Relaxed structures from a DFT study of Pt on Al's site in Al7BN8 (Cm)

They can include metastable forms and reference structures, such as a clean host or a free molecule. Learned potentials proposed many of the starting structures, and made any amorphous part.

A periodic cell (Al41B6N48Pt, atomic moments summing to 0.7 μB), relaxed in r2SCAN with forces of up to 0.23 eV/Å left:
96
Lattice="9.7657 0 0.0055 4.8829 -9.1373 0.0027 -0.0177 0 -10.5579" pbc="T T T"
Al 5.025 -6.103 -10.519
N 12.907 -6.101 -10.522
N 8.018 -3.056 -10.533
Al 9.896 -3.057 -10.537
N 3.162 -0.028 -10.545
Al 5.022 -0.021 -10.544
N 5.629 -7.689 -9.707
Al 12.212 -7.58 -9.675
Al 7.474 -7.668 -9.626
N 10.346 -7.593 -9.647
Al 2.484 -4.603 -9.637
N 5.482 -4.55 -9.629
N 10.369 -4.599 -9.625
Al 7.363 -4.543 -9.639
N 5.511 -1.561 -9.639
Al 7.383 -1.565 -9.648
Al 2.506 -1.502 -9.646
N 10.391 -1.519 -9.643
Pt 4.589 -7.819 -7.94
Al 4.919 -4.585 -7.858
Al 9.798 -4.522 -7.85
Al 4.98 -1.523 -7.86
Al 9.84 -1.515 -7.875
N 7.978 -7.752 -7.787
Al 9.888 -7.601 -7.834
N 3.001 -4.655 -7.788
N 7.891 -4.446 -7.793
N 7.916 -1.659 -7.802
N 3.087 -1.407 -7.81
N 12.477 -7.305 -7.74
N 5.524 -6.068 -6.97
Al 7.371 -6.134 -6.987
N 10.506 -6.014 -6.971
B 12.114 -5.984 -6.955
N 5.705 -3.059 -7.007
B 7.322 -3.08 -6.988
Al 2.495 -3.014 -6.977
N 10.418 -3.021 -6.993
N 0.982 -0.064 -7.019
B 2.545 -0.005 -7.019
N 5.547 -0.007 -6.984
Al 7.374 -0.031 -6.967
N 12.714 -6.06 -5.374
N 7.861 -3.051 -5.398
N 3.012 0 -5.38
Al 5.046 -9.119 -5.274
Al 9.777 -9.136 -5.262
N 12.922 -9.129 -5.256
Al 4.85 -6.091 -5.267
Al 5.01 -3.046 -5.251
Al 9.761 -3.036 -5.278
N 7.994 -6.092 -5.247
Al 9.86 -6.071 -5.227
N 3.134 -3.037 -5.25
N 5.497 -7.583 -4.354
Al 7.38 -7.583 -4.358
N 10.381 -7.629 -4.352
Al 12.259 -7.633 -4.365
Al 7.367 -4.603 -4.363
Al 2.506 -1.548 -4.363
N 5.516 -1.498 -4.354
Al 7.395 -1.492 -4.366
N 10.389 -1.537 -4.363
N 5.489 -4.593 -4.349
Al 2.486 -4.519 -4.35
N 10.37 -4.525 -4.34
Al 4.962 -7.633 -2.576
Al 9.848 -7.604 -2.572
Al 4.963 -4.56 -2.569
Al 9.839 -4.578 -2.57
Al 4.966 -1.538 -2.58
Al 9.852 -1.513 -2.583
N 12.81 -7.744 -2.518
N 7.931 -7.491 -2.512
N 7.923 -4.701 -2.516
N 3.046 -4.44 -2.511
N 3.049 -1.654 -2.52
N 7.935 -1.401 -2.52
N 5.714 -6.101 -1.727
B 7.349 -6.099 -1.713
N 10.44 -6.089 -1.711
Al 12.282 -6.091 -1.698
B 2.467 -3.054 -1.717
Al 7.393 -3.05 -1.7
N 5.553 -3.047 -1.711
N 10.599 -3.046 -1.735
N 0.674 -0.006 -1.723
Al 2.515 -0.006 -1.699
N 5.726 -0.002 -1.743
B 7.348 -0.003 -1.733
N 7.882 -6.091 -0.118
N 2.994 -3.059 -0.12
N 7.877 -0.002 -0.119
Al 9.771 -6.084 0
Al 4.891 -3.054 0.004
Al 0.017 -0.032 -0.005

A periodic cell (Al41B6N48Pt, atomic moments summing to 2.3 μB), relaxed in r2SCAN with forces of up to 0.21 eV/Å left:
96
Lattice="9.7657 0 0.0055 4.8829 -9.1373 0.0027 -0.0177 0 -10.5579" pbc="T T T"
N 12.895 -6.086 -10.53
N 8.016 -3.043 -10.532
Al 9.893 -3.047 -10.531
N 3.139 -0.011 -10.54
Al 5.007 -0.007 -10.542
N 5.57 -7.632 -9.8
Al 12.211 -7.567 -9.672
Al 7.426 -7.645 -9.646
N 10.338 -7.585 -9.645
Al 2.483 -4.596 -9.64
N 10.37 -4.593 -9.628
N 5.483 -4.534 -9.639
Al 7.365 -4.533 -9.643
Al 7.372 -1.556 -9.645
Al 2.497 -1.491 -9.639
N 5.498 -1.547 -9.639
N 10.38 -1.499 -9.632
Pt 4.779 -7.791 -7.876
Al 4.929 -4.572 -7.867
Al 9.814 -4.547 -7.854
Al 4.973 -1.521 -7.858
Al 9.826 -1.547 -7.859
N 7.931 -7.762 -7.787
Al 9.852 -7.624 -7.844
N 12.527 -7.388 -7.775
N 3.015 -4.679 -7.795
N 7.906 -4.442 -7.799
N 7.911 -1.652 -7.798
N 3.072 -1.413 -7.799
Al 7.394 -6.111 -6.98
N 10.534 -6.058 -6.992
N 5.56 -6.024 -6.957
B 12.153 -6.045 -6.978
N 5.706 -3.052 -7.012
B 7.327 -3.064 -6.993
N 10.419 -3.053 -6.989
Al 2.495 -3.037 -6.978
B 2.528 -0.027 -6.975
N 5.537 -0.011 -6.984
Al 7.375 -0.002 -6.973
N 0.955 -0.158 -6.919
N 12.729 -6.08 -5.387
N 7.864 -3.049 -5.399
N 3.022 -0.007 -5.372
Al 4.862 -6.095 -5.266
Al 9.764 -3.051 -5.273
N 3.135 -3.043 -5.252
Al 5.012 -3.045 -5.256
Al 4.902 -0.003 -5.261
N 12.908 -9.135 -5.249
N 8.011 -6.094 -5.244
Al 9.88 -6.085 -5.237
Al 0.135 -0.006 -5.228
N 5.502 -7.589 -4.353
Al 7.386 -7.587 -4.36
Al 12.261 -7.639 -4.361
N 5.495 -4.59 -4.355
Al 7.375 -4.601 -4.366
Al 2.495 -4.531 -4.361
Al 2.504 -1.556 -4.358
N 5.511 -1.503 -4.35
Al 7.387 -1.497 -4.363
N 10.386 -7.634 -4.347
N 10.381 -4.541 -4.344
N 10.385 -1.562 -4.341
Al 4.964 -7.625 -2.575
Al 9.844 -7.601 -2.571
Al 9.842 -4.576 -2.572
Al 4.961 -4.548 -2.582
Al 4.963 -1.533 -2.578
Al 9.845 -1.521 -2.573
N 12.811 -7.739 -2.516
N 7.927 -7.486 -2.514
N 7.926 -4.691 -2.52
N 3.045 -4.438 -2.518
N 3.048 -1.651 -2.516
N 7.929 -1.396 -2.516
N 5.716 -6.08 -1.754
N 10.6 -9.134 -1.736
B 12.226 -9.135 -1.722
B 7.348 -6.087 -1.722
N 10.437 -6.087 -1.714
Al 12.276 -6.087 -1.703
B 2.465 -3.047 -1.715
N 5.551 -3.041 -1.713
Al 7.391 -3.045 -1.699
N 10.598 -3.048 -1.727
N 0.668 -0.009 -1.733
Al 2.507 -0.002 -1.702
N 12.751 -9.132 -0.11
N 7.881 -6.077 -0.122
N 2.989 -3.046 -0.116
Al 5.023 -6.06 -0.005
Al 9.768 -6.077 -0.003
Al 4.886 -3.039 0
Al 9.767 -0.019 -0.016

A periodic cell (Al41B6N48Pt, charge +2, atomic moments summing to 0.8 μB), relaxed in r2SCAN with forces of up to 0.24 eV/Å left:
96
Lattice="9.7657 0 0.0055 4.8829 -9.1373 0.0027 -0.0177 0 -10.5579" pbc="T T T"
N 12.888 -6.092 -10.534
N 8.014 -3.067 -10.533
Al 9.889 -3.055 -10.53
Al 4.864 -3.04 -10.546
N 3.145 -0.017 -10.543
Al 5.012 -0.019 -10.548
N 5.532 -7.66 -9.83
Al 12.246 -7.658 -9.832
Al 7.44 -7.65 -9.689
Al 7.366 -1.582 -9.659
N 10.388 -7.593 -9.633
Al 2.469 -4.612 -9.638
N 5.468 -4.555 -9.611
N 10.369 -4.599 -9.617
Al 7.364 -4.55 -9.648
N 5.495 -1.55 -9.626
Al 2.489 -1.486 -9.64
N 10.366 -1.494 -9.623
N 12.987 -8.036 -8.163
Pt 5.014 -7.606 -7.892
Al 9.885 -7.599 -7.85
Al 9.808 -4.521 -7.864
Al 9.805 -1.569 -7.868
Al 4.973 -1.5 -7.856
N 7.899 -7.727 -7.8
Al 4.939 -4.527 -7.846
N 7.909 -4.469 -7.798
N 7.906 -1.756 -7.792
N 3.064 -1.372 -7.784
N 3.009 -4.675 -7.729
N 10.451 -9.114 -6.992
Al 7.443 -6.079 -6.951
N 10.624 -6.022 -6.967
B 7.34 -3.071 -6.991
N 5.699 -3.041 -6.997
N 10.428 -3.04 -6.979
Al 7.393 -0.151 -6.972
B 2.535 -0.038 -6.956
N 5.573 -6.012 -6.899
Al 2.495 -2.966 -6.947
N 0.919 -0.108 -6.925
B 12.085 -5.659 -6.75
N 7.898 -9.129 -5.389
N 12.724 -6.015 -5.398
N 7.863 -3.051 -5.4
Al 9.789 -9.125 -5.261
N 12.908 -9.125 -5.266
Al 9.757 -3.038 -5.261
Al 5.003 -9.133 -5.196
Al 4.864 -6.063 -5.195
N 8.024 -6.083 -5.231
Al 9.881 -6.074 -5.196
N 3.138 -3.021 -5.237
Al 5.014 -3.026 -5.24
N 5.495 -7.574 -4.354
N 10.386 -7.624 -4.351
Al 12.247 -7.639 -4.368
N 5.508 -1.484 -4.354
Al 7.383 -1.499 -4.364
N 10.395 -1.548 -4.351
Al 7.386 -7.577 -4.35
N 5.5 -4.569 -4.341
Al 7.382 -4.588 -4.346
Al 2.485 -4.463 -4.295
N 10.383 -4.523 -4.33
Al 2.51 -1.534 -4.341
Al 4.958 -7.624 -2.572
Al 9.845 -7.605 -2.569
Al 9.836 -4.576 -2.554
Al 4.968 -4.538 -2.564
Al 4.961 -1.535 -2.574
Al 9.847 -1.527 -2.582
N 12.811 -7.726 -2.544
N 7.929 -7.487 -2.515
N 7.926 -4.701 -2.512
N 3.053 -4.425 -2.494
N 3.048 -1.656 -2.506
N 7.93 -1.416 -2.546
N 5.718 -6.083 -1.751
B 7.339 -0.048 -1.759
B 7.351 -6.089 -1.73
N 10.437 -6.091 -1.709
Al 12.273 -6.08 -1.718
Al 7.39 -3.052 -1.7
B 2.46 -3.039 -1.703
N 5.551 -3.038 -1.696
N 10.599 -3.044 -1.72
N 0.675 -0.009 -1.747
Al 2.514 -0.004 -1.709
N 5.712 -0.003 -1.749
N 7.86 -0.067 -0.224
N 7.881 -6.09 -0.123
N 2.984 -3.051 -0.085
Al 9.741 -0.068 -0.062
Al 9.778 -6.085 0
Al 5.002 -6.047 -0.028

A periodic cell (Al41B6N48Pt, charge +1), relaxed in r2SCAN with forces of up to 0.19 eV/Å left:
96
Lattice="9.7657 0 0.0055 4.8829 -9.1373 0.0027 -0.0177 0 -10.5579" pbc="T T T"
Al 4.852 -3.05 -10.551
Al 14.56 -9.136 -10.51
Al 5.018 -6.102 -10.523
Al 9.736 -6.087 -10.549
N 12.898 -6.112 -10.518
N 8.016 -3.027 -10.52
Al 9.901 -3.035 -10.52
N 7.744 0 -10.327
N 5.514 -7.651 -9.626
Al 7.416 -7.654 -9.635
Al 2.495 -4.598 -9.647
N 10.379 -4.599 -9.634
N 5.495 -4.538 -9.637
Al 7.377 -4.541 -9.644
Al 2.532 -1.483 -9.638
N 10.393 -1.485 -9.622
N 10.378 -7.506 -9.474
Al 12.276 -7.517 -9.486
N 5.496 -1.63 -9.479
Al 7.394 -1.621 -9.49
Al 4.956 -4.578 -7.856
Al 9.84 -4.558 -7.853
N 7.898 -7.75 -7.772
Al 4.981 -7.599 -7.835
Al 9.794 -7.629 -7.75
N 3.041 -4.688 -7.805
N 7.925 -4.451 -7.802
Al 4.912 -1.506 -7.754
Al 9.863 -1.538 -7.831
N 3.017 -1.389 -7.775
N 12.832 -7.448 -7.704
N 7.947 -1.693 -7.708
N 5.703 -9.136 -6.998
N 10.436 -9.136 -6.958
N 5.548 -6.079 -6.984
Al 7.378 -6.081 -6.974
N 10.592 -6.074 -6.999
B 12.24 -6.074 -6.966
Al 2.495 -3.057 -6.977
N 5.709 -3.061 -7.002
B 7.357 -3.064 -6.97
N 10.43 -3.057 -6.981
B 2.439 -0.001 -6.987
Al 7.393 -0.001 -6.978
N 12.757 -6.055 -5.388
N 7.874 -3.084 -5.39
N 2.984 -0.001 -5.391
Al 4.887 -6.087 -5.271
Al 9.883 -6.053 -5.263
N 3.131 -3.052 -5.251
Al 5.001 -3.085 -5.265
Al 9.77 -3.051 -5.267
Al 0.121 0.001 -5.257
Al 4.88 0 -5.26
N 8.013 0 -5.254
N 8.014 -6.086 -5.248
Al 7.37 -1.529 -4.45
N 5.499 -7.592 -4.361
Al 7.37 -7.585 -4.385
N 10.378 -7.602 -4.403
Al 12.253 -7.61 -4.447
Al 2.486 -1.554 -4.388
N 5.495 -1.535 -4.405
N 10.381 -1.544 -4.358
N 5.496 -4.601 -4.332
Al 7.375 -4.61 -4.346
Al 2.493 -4.529 -4.349
N 10.38 -4.536 -4.329
Al 9.785 -7.541 -2.658
Al 4.901 -1.597 -2.661
N 12.828 -7.764 -2.598
Al 4.995 -7.627 -2.585
Al 4.957 -4.559 -2.559
Al 9.84 -4.578 -2.557
Al 9.879 -1.509 -2.582
N 7.946 -1.376 -2.6
N 7.902 -7.488 -2.535
N 7.92 -4.683 -2.497
N 3.038 -4.457 -2.5
N 3.018 -1.652 -2.537
B 7.314 -0.003 -2.285
N 5.815 0 -2.144
N 5.706 -6.088 -1.727
B 7.332 -6.075 -1.707
N 10.429 -6.117 -1.704
Al 12.271 -6.124 -1.687
B 2.448 -3.063 -1.709
N 5.545 -3.02 -1.706
Al 7.387 -3.017 -1.689
N 10.588 -3.046 -1.724
N 0.646 0.001 -1.673
Al 2.51 -0.001 -1.708
Pt 5.444 0.001 -0.162
N 7.868 -6.094 -0.122
N 2.984 -3.044 -0.126
N 3.262 0 -0.011

A periodic cell (Al41B6N48Pt, charge +1, atomic moments summing to 1.6 μB), relaxed in r2SCAN with forces of up to 0.18 eV/Å left:
96
Lattice="9.7657 0 0.0055 4.8829 -9.1373 0.0027 -0.0177 0 -10.5579" pbc="T T T"
Al 14.546 -9.136 -10.496
Al 5.021 -6.112 -10.533
N 12.907 -6.097 -10.532
N 8.024 -3.041 -10.534
Al 9.903 -3.025 -10.529
N 3.232 0 -10.523
N 7.722 -0.001 -10.3
N 5.505 -7.653 -9.627
Al 7.401 -7.642 -9.629
Al 2.489 -4.595 -9.648
N 5.496 -4.569 -9.64
N 10.379 -4.568 -9.637
Al 7.372 -4.544 -9.645
Al 2.517 -1.496 -9.631
N 10.385 -1.483 -9.624
Al 12.282 -7.491 -9.5
N 10.396 -7.381 -9.519
N 5.513 -1.755 -9.524
Al 7.399 -1.647 -9.503
Al 4.958 -4.584 -7.859
Al 9.842 -4.552 -7.856
N 7.907 -7.745 -7.779
Al 4.978 -7.598 -7.837
Al 9.802 -7.605 -7.786
N 3.042 -4.687 -7.805
N 7.926 -4.452 -7.803
Al 4.92 -1.532 -7.79
Al 9.86 -1.539 -7.833
N 3.026 -1.395 -7.782
N 12.826 -7.442 -7.711
N 7.942 -1.698 -7.714
N 5.707 -9.136 -7.004
N 5.55 -6.083 -6.984
Al 7.382 -6.083 -6.973
N 10.595 -6.07 -6.996
B 12.239 -6.076 -6.966
Al 2.499 -3.055 -6.975
N 5.712 -3.066 -6.998
B 7.357 -3.064 -6.969
N 10.433 -3.053 -6.981
B 2.446 -0.001 -6.991
N 5.55 0.001 -7.009
Al 7.395 -0.001 -6.991
N 12.759 -6.06 -5.385
N 7.877 -3.079 -5.387
N 2.988 -0.001 -5.399
Al 4.89 -6.089 -5.272
Al 9.888 -6.063 -5.259
Al 5.006 -3.075 -5.26
Al 9.773 -3.048 -5.269
Al 0.126 0.001 -5.262
Al 4.884 0 -5.286
N 8.015 0 -5.263
N 8.018 -6.09 -5.247
N 3.136 -3.047 -5.249
N 5.5 -7.595 -4.357
Al 7.375 -7.588 -4.38
N 10.38 -7.62 -4.392
Al 12.256 -7.618 -4.441
Al 7.377 -4.61 -4.352
Al 2.495 -4.529 -4.354
Al 2.492 -1.55 -4.383
N 5.497 -1.516 -4.394
Al 7.374 -1.521 -4.444
N 10.383 -1.54 -4.354
N 5.5 -4.601 -4.343
N 10.383 -4.536 -4.34
N 12.82 -7.772 -2.585
Al 4.992 -7.634 -2.582
Al 9.798 -7.554 -2.635
Al 4.958 -4.566 -2.577
Al 9.84 -4.571 -2.575
Al 4.914 -1.584 -2.636
Al 9.876 -1.503 -2.579
N 7.939 -1.369 -2.587
N 7.908 -7.494 -2.525
N 7.922 -4.685 -2.507
N 3.04 -4.455 -2.51
N 3.024 -1.646 -2.527
B 7.306 -0.003 -2.224
N 5.797 0 -2.041
N 5.705 -6.093 -1.737
B 7.332 -6.079 -1.714
N 10.43 -6.1 -1.719
Al 12.27 -6.115 -1.693
B 2.448 -3.06 -1.716
N 5.546 -3.037 -1.721
Al 7.385 -3.025 -1.696
N 10.587 -3.043 -1.734
N 0.646 0 -1.658
Al 2.516 -0.001 -1.688
N 7.861 -6.091 -0.13
N 2.977 -3.048 -0.134
Pt 10.269 -9.136 0.001
Al 9.742 -6.029 -0.017
Al 4.857 -3.108 -0.019

A periodic cell (Al41B6N48Pt, charge +3), relaxed in r2SCAN with forces of up to 0.16 eV/Å left:
96
Lattice="9.7657 0 0.0055 4.8829 -9.1373 0.0027 -0.0177 0 -10.5579" pbc="T T T"
N 8.119 -9.133 -10.523
Al 14.626 -9.134 -10.536
Al 5.021 -6.086 -10.543
N 12.907 -6.078 -10.535
N 8.026 -3.059 -10.537
Al 9.905 -3.045 -10.539
N 5.477 -7.649 -9.634
Al 7.37 -7.617 -9.62
N 10.402 -7.482 -9.579
Al 12.341 -7.506 -9.566
Al 2.482 -4.599 -9.634
N 10.369 -4.602 -9.628
N 5.486 -4.533 -9.63
Al 7.362 -4.534 -9.628
N 5.517 -1.65 -9.582
Al 7.457 -1.634 -9.567
Al 2.487 -1.51 -9.626
N 10.359 -1.483 -9.631
N 7.9 -7.733 -7.795
Al 4.974 -7.602 -7.828
Al 9.775 -7.614 -7.759
N 12.817 -7.483 -7.764
N 3.028 -4.702 -7.801
Al 4.94 -4.583 -7.85
Al 9.823 -4.548 -7.847
N 7.913 -4.433 -7.795
N 7.933 -1.653 -7.766
Al 4.894 -1.518 -7.762
Al 9.854 -1.53 -7.825
N 3.017 -1.401 -7.799
N 5.708 -9.135 -7.002
N 10.42 -9.133 -6.999
N 5.54 -6.081 -6.988
Al 7.372 -6.07 -6.97
N 10.593 -6.089 -7.024
B 12.232 -6.083 -6.981
Al 2.49 -3.065 -6.971
B 7.346 -3.055 -6.982
N 5.708 -3.041 -7.025
N 10.425 -3.05 -6.987
B 2.432 -0.002 -6.981
Al 7.385 0 -6.971
N 7.863 -9.136 -5.407
N 12.74 -6.082 -5.395
N 7.857 -3.054 -5.398
Al 5.001 -9.136 -5.251
Al 9.757 -9.135 -5.268
N 12.896 -9.135 -5.252
Al 4.874 -6.087 -5.276
N 8.028 -6.093 -5.253
Al 9.898 -6.073 -5.258
Al 5.014 -3.057 -5.258
N 3.144 -3.041 -5.255
Al 9.757 -3.046 -5.274
N 5.488 -7.588 -4.358
Al 7.358 -7.581 -4.392
N 10.389 -7.637 -4.36
Al 12.274 -7.638 -4.386
N 5.498 -4.592 -4.357
Al 7.378 -4.607 -4.366
Al 2.497 -4.53 -4.368
N 10.383 -4.539 -4.354
Al 2.476 -1.552 -4.394
N 5.506 -1.492 -4.363
Al 7.392 -1.496 -4.39
N 10.372 -1.546 -4.355
Al 4.985 -7.619 -2.584
Al 9.764 -7.508 -2.646
Al 4.957 -4.567 -2.591
Al 9.84 -4.565 -2.589
Al 4.88 -1.624 -2.649
Al 9.87 -1.514 -2.581
N 12.82 -7.763 -2.522
N 7.899 -7.486 -2.526
N 7.921 -4.694 -2.514
N 3.037 -4.441 -2.513
N 3.014 -1.641 -2.529
N 7.939 -1.376 -2.525
N 10.664 -9.135 -1.875
B 7.42 -0.002 -1.895
N 5.545 -9.135 -1.681
Al 7.394 -9.133 -1.721
N 5.706 -6.082 -1.739
B 7.318 -6.069 -1.726
N 10.427 -6.097 -1.712
Al 12.275 -6.094 -1.699
B 2.436 -3.07 -1.729
N 5.543 -3.033 -1.714
Al 7.391 -3.045 -1.701
N 10.591 -3.049 -1.734
N 7.842 -6.09 -0.119
N 2.959 -3.042 -0.123
N 7.686 -0.003 -0.066
Pt 10.225 -9.135 -0.008
Al 9.706 -6.007 -0.04
Al 4.823 -3.126 -0.042

A periodic cell (Al41B6N48Pt, charge -1), relaxed in r2SCAN with forces of up to 0.40 eV/Å left:
96
Lattice="9.7657 0 0.0055 4.8829 -9.1373 0.0027 -0.0177 0 -10.5579" pbc="T T T"
Al 5.007 -6.14 -10.535
N 12.903 -6.098 -10.539
N 8.021 -3.04 -10.541
Al 9.891 -2.997 -10.532
N 3.152 0 -10.464
Al 9.637 -0.001 -10.456
Pt 5.26 0 -10.252
N 7.767 -0.002 -10.154
Al 2.472 -4.598 -9.655
Al 7.356 -4.543 -9.653
N 5.5 -7.651 -9.61
Al 7.391 -7.637 -9.612
N 5.489 -4.625 -9.646
N 10.369 -4.513 -9.643
Al 2.51 -1.502 -9.615
N 10.384 -1.486 -9.606
Al 12.225 -7.481 -9.506
N 10.385 -7.217 -9.506
N 5.503 -1.922 -9.507
Al 7.343 -1.658 -9.506
Al 4.955 -4.578 -7.868
Al 9.838 -4.559 -7.865
N 7.896 -7.746 -7.759
Al 4.949 -7.589 -7.838
Al 9.808 -7.618 -7.832
N 3.035 -4.67 -7.809
N 7.918 -4.466 -7.806
Al 4.926 -1.519 -7.835
Al 9.832 -1.547 -7.834
N 3.016 -1.394 -7.761
N 12.801 -7.42 -7.7
N 7.918 -1.72 -7.702
N 5.682 -9.136 -7.001
N 5.538 -6.083 -6.977
Al 7.373 -6.09 -6.969
N 10.584 -6.06 -6.978
B 12.218 -6.081 -6.959
N 5.701 -3.075 -6.979
B 7.335 -3.059 -6.961
N 10.419 -3.053 -6.972
Al 2.488 -3.049 -6.97
B 2.439 -0.002 -6.99
N 5.543 0.001 -6.984
Al 7.379 -0.001 -7.005
N 12.751 -6.061 -5.377
N 7.868 -3.079 -5.377
N 2.977 -0.001 -5.387
Al 4.881 -6.096 -5.267
Al 9.868 -6.06 -5.26
Al 4.986 -3.078 -5.26
Al 9.762 -3.041 -5.263
Al 0.115 0.001 -5.255
Al 4.877 0.001 -5.274
N 8.002 -0.001 -5.264
N 7.998 -6.085 -5.237
N 3.115 -3.054 -5.239
N 5.505 -7.6 -4.353
Al 7.384 -7.59 -4.359
N 10.353 -7.6 -4.396
Al 12.228 -7.618 -4.432
Al 2.499 -1.548 -4.362
N 5.47 -1.535 -4.397
Al 7.345 -1.521 -4.435
N 10.386 -1.536 -4.35
N 5.489 -4.608 -4.345
Al 7.364 -4.605 -4.344
Al 2.481 -4.535 -4.348
N 10.372 -4.53 -4.342
N 12.832 -7.751 -2.603
Al 4.982 -7.641 -2.577
Al 9.826 -7.59 -2.588
Al 4.95 -4.573 -2.581
Al 9.832 -4.563 -2.578
Al 4.942 -1.547 -2.59
Al 9.864 -1.496 -2.574
N 7.948 -1.387 -2.604
N 7.91 -7.5 -2.505
N 7.917 -4.681 -2.51
N 3.036 -4.46 -2.514
N 3.026 -1.643 -2.508
B 7.243 -0.001 -2.291
N 5.832 0.001 -2.135
N 5.701 -6.102 -1.741
B 7.33 -6.093 -1.702
N 10.427 -6.076 -1.735
Al 12.262 -6.125 -1.696
N 5.544 -3.06 -1.737
B 2.447 -3.048 -1.703
Al 7.379 -3.015 -1.698
N 10.583 -3.033 -1.738
N 0.63 0 -1.638
Al 2.515 -0.002 -1.641
N 7.854 -6.083 -0.139
N 2.972 -3.059 -0.14
Al 9.739 -5.99 -0.031
Al 4.857 -3.148 -0.033

A periodic cell (Al41B6N48Pt, charge -1, atomic moments summing to 1.5 μB), relaxed in r2SCAN with forces of up to 0.26 eV/Å left:
96
Lattice="9.7657 0 0.0055 4.8829 -9.1373 0.0027 -0.0177 0 -10.5579" pbc="T T T"
Al 0.062 0 -10.551
Al 4.98 -6.08 -10.541
N 12.884 -6.09 -10.542
N 8.002 -3.054 -10.545
Al 9.864 -3.062 -10.537
N 2.684 -0.003 -10.411
Al 12.266 -7.614 -9.675
Al 2.476 -4.615 -9.653
Al 7.357 -4.528 -9.65
Al 7.383 -1.53 -9.678
N 5.421 -7.593 -9.601
Al 7.289 -7.595 -9.581
N 10.413 -7.514 -9.584
N 10.364 -4.597 -9.637
N 5.479 -4.545 -9.639
N 5.529 -1.627 -9.587
Al 2.406 -1.548 -9.583
N 10.302 -1.546 -9.6
Al 9.821 -7.639 -7.857
Al 4.945 -4.577 -7.864
Al 9.829 -4.565 -7.861
Al 4.94 -1.503 -7.859
N 7.904 -7.733 -7.771
Al 4.919 -7.595 -7.837
N 12.783 -7.493 -7.785
N 3.026 -4.699 -7.806
N 7.91 -4.445 -7.803
N 7.9 -1.652 -7.789
Al 9.802 -1.546 -7.834
N 3.023 -1.411 -7.773
N 5.534 -6.083 -6.987
Al 7.375 -6.083 -6.967
N 10.58 -6.091 -7.008
B 12.206 -6.105 -7
Al 2.492 -3.061 -6.97
N 10.417 -3.057 -6.985
N 5.698 -3.049 -7.011
B 7.324 -3.04 -7.003
N 0.81 -0.001 -7.015
B 2.443 -0.004 -6.994
N 5.528 -0.001 -6.982
Al 7.366 -0.004 -6.978
N 12.746 -6.093 -5.393
N 7.865 -3.051 -5.396
N 2.987 -0.004 -5.392
Al 4.88 -6.092 -5.273
Al 9.901 -6.089 -5.253
N 3.144 -3.057 -5.252
Al 5.019 -3.052 -5.255
Al 9.763 -3.05 -5.271
Al 0.135 -0.001 -5.254
Al 4.887 -0.003 -5.266
N 8.021 -0.003 -5.253
N 8.025 -6.085 -5.249
N 5.523 -7.586 -4.374
Al 7.397 -7.583 -4.366
N 10.381 -7.632 -4.358
Al 12.268 -7.647 -4.358
N 5.503 -4.599 -4.351
Al 7.384 -4.602 -4.357
Al 2.502 -4.541 -4.361
Al 2.515 -1.56 -4.368
N 10.407 -1.555 -4.373
N 5.5 -1.509 -4.36
Al 7.387 -1.497 -4.36
N 10.387 -4.542 -4.349
Al 5.001 -7.615 -2.592
Al 9.87 -7.622 -2.553
Al 4.967 -4.557 -2.574
Al 9.85 -4.585 -2.572
Al 4.987 -1.519 -2.555
Al 9.885 -1.526 -2.591
N 8.005 -1.444 -2.553
N 12.885 -7.703 -2.55
N 7.926 -7.484 -2.52
N 7.936 -4.7 -2.517
N 3.053 -4.444 -2.521
N 3.043 -1.659 -2.523
N 5.96 -0.001 -1.941
N 0.662 -0.002 -1.752
B 7.462 -0.003 -1.764
N 5.727 -6.086 -1.733
B 7.348 -6.096 -1.708
N 10.446 -6.09 -1.717
Al 12.288 -6.099 -1.709
N 5.562 -3.051 -1.719
N 10.609 -3.053 -1.729
B 2.463 -3.048 -1.711
Al 7.403 -3.045 -1.711
Al 2.499 -0.003 -1.68
Pt 4.731 -0.001 -0.273
N 7.864 -6.092 -0.108
N 2.981 -3.049 -0.111
N 7.945 -0.004 -0.149
Al 9.767 -6.109 -0.001
Al 4.882 -3.033 -0.003
